Computed values

| compound | symmetry | method | colour CIELAB (L*) | colour CIELAB (a*) | colour CIELAB (b*) | colour CIELAB (C*) |
|---|---|---|---|---|---|---|
| BaZr2Se4 | Cmcm | r²SCAN+rVV10 | 60 | -1 | -1 | 1 |